Computed values

crystal, space group, functional, result
NbVPd₂, P4/mmm, r²SCAN, E_f -0.24 eV/atom
CaSnGe, Cmcm, r²SCAN, electric field gradient Vzz at Ge -13.2 ×10²¹ V/m²; EFG asymmetry parameter η at the Ge site 0.70; Ge NQCC (absolute value) 62.4 MHz; highest pure quadrupole resonance frequency of germanium 9.97 MHz
NaLaCu2F8, I422, HSE06, calculated VBM–CBM gap 5.53 eV
CsReF₆, R3̄, HSE06, calculated smallest direct gap 2.01 eV